First-principles data

compound, symmetry, system, method, remark, result
Ce3CuSi2, Pnma, -, r2SCAN meta-GGA, the magnetic order is undecided, maximum on-site magnetic moment 0.91 μB; μ_0M_s 0.14 T; absolute value of the spin polarization at EF 47 %
orthorhombic BaCaSn2, "Pmmn, orthorhombic", "face: (0 0 1), rich: Sn", r2SCAN meta-GGA, -, surface energy of the most stable (001) termination in the Sn-rich limit 0.28 J/m^2; WF of the (001) termination with the lowest surface energy at the Sn-rich chemical potential limit 1.60 eV